According to r²SCAN+rVV10 on rescaled r²SCAN geometries, F trapped at a vacancy of C in WC (space group P-6m2) (remark: not checked against measurements) has a log10 of the vacancy-to-host-atom ratio at which half of the fluorine is trapped at 100 °C of -62.6, a log10 of the vacancy-to-host-atom ratio at which half of the fluorine is trapped at 400 °C of -35.1 and a log10 of the vacancy-to-host-atom ratio at which half of the fluorine is trapped at 800 °C of -22.4.
According to optB88-vdW//rev-vdW-DF2, the reaction HCOOH* → HCO* + OH* on Ru(0001) precovered with 3.1 Me-amd per nm² (1.59 nm² cell, Me-amd: N,N'-dimethylacetamidinate) (remark: not checked against measurements; an adsorbed state may be short-lived) has a reaction energy with each species adsorbed separately of -0.44 eV.
According to HSE06, N_O-F complex near the a-SiO₂/a-InGaZnO₄ interface (in the amorphous InGaZnO₄, 3.0 Å away from interface 1) (remark: one site in one model; a metastable level; the glass itself may hold the carrier; its depth differs with its charge; this method missed its lab check) has a Fermi level above the amorphous InGaZnO₄ VBM at which charge states -1 and -2 have equal formation energy of 1.74 eV.
According to HSE06 on r²SCAN geometries, a Ga atom (bonded to 4 O; to 5 O without the defect; 2.73 Å from the defect) at interstitial H (charge +1; as a hydroxyl; nearest metals Ga at 2.3 Å, Zn at 2.4 Å, Zn at 2.4 Å, Ga at 2.7 Å and Ga at 3.0 Å) in a-In–Ga–Zn–O with cation ratio In:Ga:Zn = 1:4:1 (remark: such values missed their lab check; a learned potential made the glass) has a ⁷¹Ga quadrupole coupling constant (C_Q) of 27.3 MHz.
According to HSE06, the complex formed by a La-for-Hf substitution and a W-for-Hf substitution in monoclinic HfO₂ (spin-3/2 center with charge -2 and roughly C1 symmetry) has a total spin population on the Hf atoms of 0.10 electrons, a total spin population on the La atoms of 0.01 electrons, a total spin population on the O atoms of 0.65 electrons and a total spin population on the W atoms of 2.24 electrons.
According to HSE06 ΔSCF on r²SCAN geometries, the complex formed by a Cd-for-Ga substitution and a native Ga interstitial in wurtzite GaN (space group P6₃mc, hexagonal) (charge 0, atom: Ga with 3 N at 1.93 to 2.07 Å, 5 Ga at 2.27 to 2.59 Å and 1 Cd at 2.71 Å, part of the defect) (remark: such values missed their lab check, which had only other elements) has an E_B(Ga 2p) − E_B(Ga 2p, perfect crystal) of 0.09 eV.
According to r²SCAN+rVV10, a shorted capacitor of tetragonal (P4mm) PbTiO3 (001) between Al(001) electrodes (16 cation planes thick, ending in TiO2 below and PbO above, fcc Al strained to fit the film, abrupt single-domain model) (remark: not checked against measurements; carriers spilled into the film in r2SCAN+rVV10, so barriers and fields reflect a pinned band edge, not the interface; an electrode reconstructed; sensitive to the k-mesh) has a change in mean electron barrier of both interfaces on polarization reversal (P_up − P_down) of 0.20 eV.
At the HSE06 on r²SCAN+rVV10 geometries level, rock salt ZnO with Na on 8.33% of the cation sites and Al on 8.33% of the cation sites (stress-free, one quasi-random Zn40Na4Al4O48 cell) (remark: the same calculation in r2SCAN+rVV10 missed its lab check) shows an energy relative to the wurtzite phase of 165.6 meV per formula unit.